Compound  Symmetry  System  Theory  Remark  Result  experiment
GaSe  -  2D form  DFT (LDA)  -  calculated minimum vertical band gap 2.302 eV  -
ordered PbZr$_{0.5}$Hf$_{0.5}$O$_3$  P4/mmm, #123  -  hybrid DFT (HSE06)  -  calculated electronic band gap 3.52 eV  -
cinnabar-type HgSe  P3$_2$21, #154  -  HSE06@PBE  -  calculated electronic band gap 1.14 eV  HgSe (F-43m): band gap 0.0 eV (zero-gap material)
MoS$_2$  -  2D form, +4.5% in-plane biaxial strain  revTPSS  -  electron affinity χ 4.88 eV  -
GeSSe  P-3m1, #164  -  PBE+D3(BJ)  -  DOS within ~0.2 eV of E$_F$ 0.206 states/eV per atom  -
In$_3$P$_2$As  P3m1, #156  -  DFT-PBEsol  -  crystal density 5.063 g/cm³; mean nearest-neighbour (NN) spacing 2.560 angstrom; unit-cell parameter a 4.206 angstrom; lattice constant c 10.31 angstrom; mean distance d$_{avg}$ of the 4 nearest atoms from the In site 2.576 angstrom  -
MnAl$_2$O$_4$ spinel  Fd-3m, #227  -  DFT-PBEsol  doubtful  hole conductivity effective mass (directional harmonic mean) 4.132 m_e  -
TiVO$_4$  Pmmm, #47  -1.5% (001) biaxial strain  DFT-PBE  -  mean atomic volume 10.1 A^3/atom  -
V4Ni3AgO12  C2/m  -  PBE+U  -  mean atomic volume 10.2 A^3/atom  -
Mg2SiO4  Fd-3m  -  DFT-PBE  -  electron band mass 0.39 m_e  -
SnPtS$_4$  C2/m, #12  -  PBE+D3(BJ)  -  incompressibility 42 GPa  -
ordered Ga$_{0.6}$Al$_{0.4}$N  R3m, #160  +0.75% (0001) biaxial strain  DFT (r2SCAN)  -  mean atomic volume 11.2 A^3/atom  -